| compound | symmetry | experiment | functional | remark | result |
|---|---|---|---|---|---|
| monoclinic ordered CuIn0.5Al0.5SeS | C2 | - | DFT (r2SCAN) | - | κph,a (300 K, r2SCAN BTE) 5.18 W m⁻¹ K⁻¹; r2SCAN lattice thermal conductivity κL in the b direction at 300 K from the phonon Boltzmann equation 4.62 W m⁻¹ K⁻¹; lattice thermal conductivity along the c axis at 300 K (BTE, r2SCAN) 5.01 W m⁻¹ K⁻¹; phonon mean free path at 50% cumulative lattice thermal conductivity at 300 K (BTE, r2SCAN) 168.5 nm; r2SCAN-BTE orientationally averaged lattice thermal conductivity at 300 K in the isotopically pure limit 5.07 W m⁻¹ K⁻¹; relative weight of four-phonon processes in the scattering of heat-conducting phonons at 300 K (r2SCAN Boltzmann transport) 14.3 % |
| orthorhombic SmScSe3 | Cmcm | - | DFT (r2SCAN) | - | κph,a (300 K, r2SCAN BTE) 3.57 W m⁻¹ K⁻¹; r2SCAN lattice thermal conductivity κL in the b direction at 300 K from the phonon Boltzmann equation 1.71 W m⁻¹ K⁻¹; lattice thermal conductivity along the c axis at 300 K (BTE, r2SCAN) 2.12 W m⁻¹ K⁻¹; phonon mean free path at 50% cumulative lattice thermal conductivity at 300 K (BTE, r2SCAN) 8.4 nm; r2SCAN-BTE orientationally averaged lattice thermal conductivity at 300 K in the isotopically pure limit 2.52 W m⁻¹ K⁻¹; relative weight of four-phonon processes in the scattering of heat-conducting phonons at 300 K (r2SCAN Boltzmann transport) 10.0 % |
| calcium metagermanate wollastonite | P-1 | - | DFT (r2SCAN) | - | κph,a (300 K, r2SCAN BTE) 2.93 W m⁻¹ K⁻¹; r2SCAN lattice thermal conductivity κL in the b direction at 300 K from the phonon Boltzmann equation 2.76 W m⁻¹ K⁻¹; lattice thermal conductivity along the c axis at 300 K (BTE, r2SCAN) 2.36 W m⁻¹ K⁻¹; phonon mean free path at 50% cumulative lattice thermal conductivity at 300 K (BTE, r2SCAN) 41.5 nm; r2SCAN-BTE orientationally averaged lattice thermal conductivity at 300 K in the isotopically pure limit 2.71 W m⁻¹ K⁻¹; relative weight of four-phonon processes in the scattering of heat-conducting phonons at 300 K (r2SCAN Boltzmann transport) 16.0 % |
| orthorhombic zinc chromate(VI) (ZnCrO4) | Cmcm | - | DFT (r2SCAN) | - | κph,a (300 K, r2SCAN BTE) 6.01 W m⁻¹ K⁻¹; r2SCAN lattice thermal conductivity κL in the b direction at 300 K from the phonon Boltzmann equation 3.94 W m⁻¹ K⁻¹; lattice thermal conductivity along the c axis at 300 K (BTE, r2SCAN) 3.68 W m⁻¹ K⁻¹; phonon mean free path at 50% cumulative lattice thermal conductivity at 300 K (BTE, r2SCAN) 18.2 nm; r2SCAN-BTE orientationally averaged lattice thermal conductivity at 300 K in the isotopically pure limit 4.59 W m⁻¹ K⁻¹; relative weight of four-phonon processes in the scattering of heat-conducting phonons at 300 K (r2SCAN Boltzmann transport) 8.2 % |
| triclinic potassium tetrasilicate (K2Si4O9) | P-1 | - | DFT (r2SCAN) | - | κph,a (300 K, r2SCAN BTE) 2.14 W m⁻¹ K⁻¹; r2SCAN lattice thermal conductivity κL in the b direction at 300 K from the phonon Boltzmann equation 0.81 W m⁻¹ K⁻¹; lattice thermal conductivity along the c axis at 300 K (BTE, r2SCAN) 1.10 W m⁻¹ K⁻¹; phonon mean free path at 50% cumulative lattice thermal conductivity at 300 K (BTE, r2SCAN) 1.8 nm; r2SCAN-BTE orientationally averaged lattice thermal conductivity at 300 K in the isotopically pure limit 1.43 W m⁻¹ K⁻¹; relative weight of four-phonon processes in the scattering of heat-conducting phonons at 300 K (r2SCAN Boltzmann transport) 24.7 % |
| hexagonal LuAuO2 | P63/mmc | - | DFT (r2SCAN) | - | κph,a (300 K, r2SCAN BTE) 10.46 W m⁻¹ K⁻¹; r2SCAN lattice thermal conductivity κL in the b direction at 300 K from the phonon Boltzmann equation 10.46 W m⁻¹ K⁻¹; lattice thermal conductivity along the c axis at 300 K (BTE, r2SCAN) 9.07 W m⁻¹ K⁻¹; phonon mean free path at 50% cumulative lattice thermal conductivity at 300 K (BTE, r2SCAN) 67.9 nm; r2SCAN-BTE orientationally averaged lattice thermal conductivity at 300 K in the isotopically pure limit 10.01 W m⁻¹ K⁻¹; relative weight of four-phonon processes in the scattering of heat-conducting phonons at 300 K (r2SCAN Boltzmann transport) 14.4 % |
| tetragonal Al2BiP | I-42d | - | r²SCAN+rVV10 | - | κph,a (300 K, r2SCAN BTE) 24.11 W m⁻¹ K⁻¹; r2SCAN lattice thermal conductivity κL in the b direction at 300 K from the phonon Boltzmann equation 24.11 W m⁻¹ K⁻¹; lattice thermal conductivity along the c axis at 300 K (BTE, r2SCAN) 20.39 W m⁻¹ K⁻¹; phonon mean free path at 50% cumulative lattice thermal conductivity at 300 K (BTE, r2SCAN) 754.1 nm; r2SCAN-BTE orientationally averaged lattice thermal conductivity at 300 K in the isotopically pure limit 22.87 W m⁻¹ K⁻¹; relative weight of four-phonon processes in the scattering of heat-conducting phonons at 300 K (r2SCAN Boltzmann transport) 9.5 % |
| stannite-type CuZn2GaS4 | - | - | r²SCAN+rVV10 | - | κph,a (300 K, r2SCAN BTE) 17.24 W m⁻¹ K⁻¹; r2SCAN lattice thermal conductivity κL in the b direction at 300 K from the phonon Boltzmann equation 17.24 W m⁻¹ K⁻¹; lattice thermal conductivity along the c axis at 300 K (BTE, r2SCAN) 18.31 W m⁻¹ K⁻¹; phonon mean free path at 50% cumulative lattice thermal conductivity at 300 K (BTE, r2SCAN) 300.9 nm; r2SCAN-BTE orientationally averaged lattice thermal conductivity at 300 K in the isotopically pure limit 17.93 W m⁻¹ K⁻¹; relative weight of four-phonon processes in the scattering of heat-conducting phonons at 300 K (r2SCAN Boltzmann transport) 15.5 % |
| chalcopyrite magnesium silicon arsenide | I-42d | - | r²SCAN+rVV10 | - | κph,a (300 K, r2SCAN BTE) 19.67 W m⁻¹ K⁻¹; r2SCAN lattice thermal conductivity κL in the b direction at 300 K from the phonon Boltzmann equation 19.67 W m⁻¹ K⁻¹; lattice thermal conductivity along the c axis at 300 K (BTE, r2SCAN) 19.82 W m⁻¹ K⁻¹; phonon mean free path at 50% cumulative lattice thermal conductivity at 300 K (BTE, r2SCAN) 215.2 nm; r2SCAN-BTE orientationally averaged lattice thermal conductivity at 300 K in the isotopically pure limit 19.94 W m⁻¹ K⁻¹; relative weight of four-phonon processes in the scattering of heat-conducting phonons at 300 K (r2SCAN Boltzmann transport) 10.7 % |
| ThPtSn | F-43m | - | DFT (r2SCAN) | - | κph,a (300 K, r2SCAN BTE) 4.09 W m⁻¹ K⁻¹; r2SCAN lattice thermal conductivity κL in the b direction at 300 K from the phonon Boltzmann equation 4.09 W m⁻¹ K⁻¹; lattice thermal conductivity along the c axis at 300 K (BTE, r2SCAN) 4.09 W m⁻¹ K⁻¹; phonon mean free path at 50% cumulative lattice thermal conductivity at 300 K (BTE, r2SCAN) 17.5 nm; r2SCAN-BTE orientationally averaged lattice thermal conductivity at 300 K in the isotopically pure limit 4.16 W m⁻¹ K⁻¹; relative weight of four-phonon processes in the scattering of heat-conducting phonons at 300 K (r2SCAN Boltzmann transport) 10.0 % |
| monocalcium silicate-walstromite | - | thermal conductivity = 4.03 W/(m K) (wollastonite, polycrystal, 298 K, average over crystal orientations), thermal conductivity = 4.03 W/(m K) (wollastonite, polycrystal, 298 K) | DFT (r2SCAN) | - | κph,a (300 K, r2SCAN BTE) 2.80 W m⁻¹ K⁻¹; r2SCAN lattice thermal conductivity κL in the b direction at 300 K from the phonon Boltzmann equation 2.82 W m⁻¹ K⁻¹; lattice thermal conductivity along the c axis at 300 K (BTE, r2SCAN) 2.81 W m⁻¹ K⁻¹; phonon mean free path at 50% cumulative lattice thermal conductivity at 300 K (BTE, r2SCAN) 18.8 nm; r2SCAN-BTE orientationally averaged lattice thermal conductivity at 300 K in the isotopically pure limit 2.97 W m⁻¹ K⁻¹; relative weight of four-phonon processes in the scattering of heat-conducting phonons at 300 K (r2SCAN Boltzmann transport) 6.9 % |
| orthorhombic BaLaCuSe3 | Pnma | - | DFT (r2SCAN) | - | κph,a (300 K, r2SCAN BTE) 1.04 W m⁻¹ K⁻¹; r2SCAN lattice thermal conductivity κL in the b direction at 300 K from the phonon Boltzmann equation 1.78 W m⁻¹ K⁻¹; lattice thermal conductivity along the c axis at 300 K (BTE, r2SCAN) 0.86 W m⁻¹ K⁻¹; phonon mean free path at 50% cumulative lattice thermal conductivity at 300 K (BTE, r2SCAN) 17.5 nm; r2SCAN-BTE orientationally averaged lattice thermal conductivity at 300 K in the isotopically pure limit 1.23 W m⁻¹ K⁻¹; relative weight of four-phonon processes in the scattering of heat-conducting phonons at 300 K (r2SCAN Boltzmann transport) 8.8 % |
| monoclinic Mg3Te2S | Cc | - | r²SCAN+rVV10 | - | κph,a (300 K, r2SCAN BTE) 7.61 W m⁻¹ K⁻¹; r2SCAN lattice thermal conductivity κL in the b direction at 300 K from the phonon Boltzmann equation 6.35 W m⁻¹ K⁻¹; lattice thermal conductivity along the c axis at 300 K (BTE, r2SCAN) 7.42 W m⁻¹ K⁻¹; phonon mean free path at 50% cumulative lattice thermal conductivity at 300 K (BTE, r2SCAN) 126.3 nm; r2SCAN-BTE orientationally averaged lattice thermal conductivity at 300 K in the isotopically pure limit 7.34 W m⁻¹ K⁻¹; relative weight of four-phonon processes in the scattering of heat-conducting phonons at 300 K (r2SCAN Boltzmann transport) 12.8 % |
| trigonal LiMgAlH6 | P321 | - | r²SCAN+rVV10 | - | κph,a (300 K, r2SCAN BTE) 10.40 W m⁻¹ K⁻¹; r2SCAN lattice thermal conductivity κL in the b direction at 300 K from the phonon Boltzmann equation 10.40 W m⁻¹ K⁻¹; lattice thermal conductivity along the c axis at 300 K (BTE, r2SCAN) 12.43 W m⁻¹ K⁻¹; phonon mean free path at 50% cumulative lattice thermal conductivity at 300 K (BTE, r2SCAN) 55.8 nm; r2SCAN-BTE orientationally averaged lattice thermal conductivity at 300 K in the isotopically pure limit 11.50 W m⁻¹ K⁻¹; relative weight of four-phonon processes in the scattering of heat-conducting phonons at 300 K (r2SCAN Boltzmann transport) 4.4 % |
| monoclinic Cu2SiSe3 | Cc | - | DFT (r2SCAN) | - | κph,a (300 K, r2SCAN BTE) 3.56 W m⁻¹ K⁻¹; r2SCAN lattice thermal conductivity κL in the b direction at 300 K from the phonon Boltzmann equation 3.61 W m⁻¹ K⁻¹; lattice thermal conductivity along the c axis at 300 K (BTE, r2SCAN) 3.79 W m⁻¹ K⁻¹; phonon mean free path at 50% cumulative lattice thermal conductivity at 300 K (BTE, r2SCAN) 139.5 nm; r2SCAN-BTE orientationally averaged lattice thermal conductivity at 300 K in the isotopically pure limit 3.63 W m⁻¹ K⁻¹; Γ_4ph/Γ_total of heat-carrying phonons (r2SCAN, 300 K) 13.49 % |
| LiSmMo2O8 | P2/c | - | DFT (r2SCAN) | - | κph,a (300 K, r2SCAN BTE) 1.48 W m⁻¹ K⁻¹; r2SCAN lattice thermal conductivity κL in the b direction at 300 K from the phonon Boltzmann equation 0.90 W m⁻¹ K⁻¹; lattice thermal conductivity along the c axis at 300 K (BTE, r2SCAN) 1.20 W m⁻¹ K⁻¹; phonon mean free path at 50% cumulative lattice thermal conductivity at 300 K (BTE, r2SCAN) 1.8 nm; r2SCAN-BTE orientationally averaged lattice thermal conductivity at 300 K in the isotopically pure limit 1.19 W m⁻¹ K⁻¹; relative weight of four-phonon processes in the scattering of heat-conducting phonons at 300 K (r2SCAN Boltzmann transport) 17.8 % |
| orthorhombic Hf3RhO | Cmcm | - | DFT (r2SCAN) | without scattering by electrons; metallic, and in good metals electrons carry most of the heat; the lattice part leaves out scattering by electrons, so may be too high | κph,a (300 K, r2SCAN BTE) 4.45 W m⁻¹ K⁻¹; r2SCAN lattice thermal conductivity κL in the b direction at 300 K from the phonon Boltzmann equation 2.68 W m⁻¹ K⁻¹; lattice thermal conductivity along the c axis at 300 K (BTE, r2SCAN) 3.60 W m⁻¹ K⁻¹; r2SCAN-BTE orientationally averaged lattice thermal conductivity at 300 K in the isotopically pure limit 3.59 W m⁻¹ K⁻¹; highest principal lattice thermal conductivity (LTC) at 300 K from an r2SCAN phonon BTE calculation 4.45 W m⁻¹ K⁻¹ |
| calcite-type aluminium orthoborate | - | - | DFT (r2SCAN) | - | κph,a (300 K, r2SCAN BTE) 45.19 W m⁻¹ K⁻¹; r2SCAN lattice thermal conductivity κL in the b direction at 300 K from the phonon Boltzmann equation 45.19 W m⁻¹ K⁻¹; lattice thermal conductivity along the c axis at 300 K (BTE, r2SCAN) 42.54 W m⁻¹ K⁻¹; phonon mean free path at 50% cumulative lattice thermal conductivity at 300 K (BTE, r2SCAN) 36.5 nm; r2SCAN-BTE orientationally averaged lattice thermal conductivity at 300 K in the isotopically pure limit 44.93 W m⁻¹ K⁻¹; relative weight of four-phonon processes in the scattering of heat-conducting phonons at 300 K (r2SCAN Boltzmann transport) 3.4 % |
| trigonal Pb2Tm6MnS14 | P3 | - | DFT (r2SCAN) | without scattering by spins | κph,a (300 K, r2SCAN BTE) 0.56 W m⁻¹ K⁻¹; r2SCAN lattice thermal conductivity κL in the b direction at 300 K from the phonon Boltzmann equation 0.56 W m⁻¹ K⁻¹; lattice thermal conductivity along the c axis at 300 K (BTE, r2SCAN) 0.83 W m⁻¹ K⁻¹; r2SCAN-BTE orientationally averaged lattice thermal conductivity at 300 K in the isotopically pure limit 0.65 W m⁻¹ K⁻¹; highest principal lattice thermal conductivity (LTC) at 300 K from an r2SCAN phonon BTE calculation 0.83 W m⁻¹ K⁻¹ |
| wurtzite MgSe | P63mc | - | DFT (r2SCAN) | - | κph,a (300 K, r2SCAN BTE) 23.58 W m⁻¹ K⁻¹; r2SCAN lattice thermal conductivity κL in the b direction at 300 K from the phonon Boltzmann equation 23.58 W m⁻¹ K⁻¹; lattice thermal conductivity along the c axis at 300 K (BTE, r2SCAN) 27.47 W m⁻¹ K⁻¹; phonon mean free path at 50% cumulative lattice thermal conductivity at 300 K (BTE, r2SCAN) 87.9 nm; r2SCAN-BTE orientationally averaged lattice thermal conductivity at 300 K in the isotopically pure limit 27.43 W m⁻¹ K⁻¹; relative weight of four-phonon processes in the scattering of heat-conducting phonons at 300 K (r2SCAN Boltzmann transport) 18.3 % |
| orthorhombic calcium selenite (CaSeO3) | Pnma | - | DFT (r2SCAN) | - | κph,a (300 K, r2SCAN BTE) 4.50 W m⁻¹ K⁻¹; r2SCAN lattice thermal conductivity κL in the b direction at 300 K from the phonon Boltzmann equation 5.24 W m⁻¹ K⁻¹; lattice thermal conductivity along the c axis at 300 K (BTE, r2SCAN) 4.98 W m⁻¹ K⁻¹; phonon mean free path at 50% cumulative lattice thermal conductivity at 300 K (BTE, r2SCAN) 20.3 nm; r2SCAN-BTE orientationally averaged lattice thermal conductivity at 300 K in the isotopically pure limit 4.98 W m⁻¹ K⁻¹; relative weight of four-phonon processes in the scattering of heat-conducting phonons at 300 K (r2SCAN Boltzmann transport) 6.1 % |
| cubic ordered Mg0.75Cd0.25S | P-43m | - | DFT (r2SCAN) | - | κph,a (300 K, r2SCAN BTE) 12.86 W m⁻¹ K⁻¹; r2SCAN lattice thermal conductivity κL in the b direction at 300 K from the phonon Boltzmann equation 12.86 W m⁻¹ K⁻¹; lattice thermal conductivity along the c axis at 300 K (BTE, r2SCAN) 12.86 W m⁻¹ K⁻¹; phonon mean free path at 50% cumulative lattice thermal conductivity at 300 K (BTE, r2SCAN) 95.3 nm; r2SCAN-BTE orientationally averaged lattice thermal conductivity at 300 K in the isotopically pure limit 13.30 W m⁻¹ K⁻¹; relative weight of four-phonon processes in the scattering of heat-conducting phonons at 300 K (r2SCAN Boltzmann transport) 10.6 % |
| Cu2MgSnTe4 | I-42m | - | DFT (r2SCAN) | - | κph,a (300 K, r2SCAN BTE) 6.37 W m⁻¹ K⁻¹; r2SCAN lattice thermal conductivity κL in the b direction at 300 K from the phonon Boltzmann equation 6.37 W m⁻¹ K⁻¹; lattice thermal conductivity along the c axis at 300 K (BTE, r2SCAN) 5.32 W m⁻¹ K⁻¹; phonon mean free path at 50% cumulative lattice thermal conductivity at 300 K (BTE, r2SCAN) 115.0 nm; r2SCAN-BTE orientationally averaged lattice thermal conductivity at 300 K in the isotopically pure limit 6.12 W m⁻¹ K⁻¹; relative weight of four-phonon processes in the scattering of heat-conducting phonons at 300 K (r2SCAN Boltzmann transport) 18.3 % |
| monoclinic FeAs4 | P21/c | - | DFT (r2SCAN) | - | κph,a (300 K, r2SCAN BTE) 12.40 W m⁻¹ K⁻¹; r2SCAN lattice thermal conductivity κL in the b direction at 300 K from the phonon Boltzmann equation 10.70 W m⁻¹ K⁻¹; lattice thermal conductivity along the c axis at 300 K (BTE, r2SCAN) 11.33 W m⁻¹ K⁻¹; phonon mean free path at 50% cumulative lattice thermal conductivity at 300 K (BTE, r2SCAN) 94.4 nm; r2SCAN-BTE orientationally averaged lattice thermal conductivity at 300 K in the isotopically pure limit 11.50 W m⁻¹ K⁻¹; relative weight of four-phonon processes in the scattering of heat-conducting phonons at 300 K (r2SCAN Boltzmann transport) 2.5 % |